| crystal | symmetry | theory | result |
|---|---|---|---|
| KLu2F7 | Cmmm | HSE06 | calculated minimum vertical gap between the valence and conduction bands 8.62 eV; calculated fundamental gap including spin–orbit effects 8.53 eV; calculated smallest same-k valence-to-conduction gap with SOC 8.53 eV |
| C<sub>13</sub>H<sub>12</sub>N<sub>2</sub>O<sub>3</sub> | P-1 | r²SCAN+rVV10 | calculated minimum vertical gap between the valence and conduction bands 3.24 eV |
| Sr2HfNbO6 | C2/m | HSE06 | calculated minimum vertical gap between the valence and conduction bands 1.11 eV |
| C<sub>10</sub>H<sub>2</sub>Cl<sub>4</sub>F<sub>3</sub>NO<sub>2</sub> | P-1 | HSE06 | calculated minimum vertical gap between the valence and conduction bands 3.63 eV; calculated fundamental gap including spin–orbit effects 3.61 eV |